Calculated properties

Q: What does OFR2 give for YNi2In [R-3m, rhombohedral] (remark: doubtful: it includes the strain energy of another functional's geometry)?
A: The formation energy is -0.38 eV atom⁻¹.

Q: What does PBEsol give for Hf_Y (14-fold site) in Y6PtIn2 [P-62m, hexagonal] (1 out of 18)?
A: The density of electronic states g(E) within roughly 0.4 eV on either side of the Fermi level is 1.315 states/eV per atom.